Computed values

Formula, Case, Theory, ΔH(298 K) of reaction [eV]
reaction Cu(P(CH3)3)(acac)(g) + 3 AlH3(N(CH3)3)(g) → CuAl2(s) + AlH2(acac)(g) + 3 N(CH3)3(g) + P(CH3)3(g) + 7/2 H2(g), acac: acetylacetonate, CCSD(T) with measured sublimation enthalpies and rev-vdW-DF2's formation energy of the solid, -1.36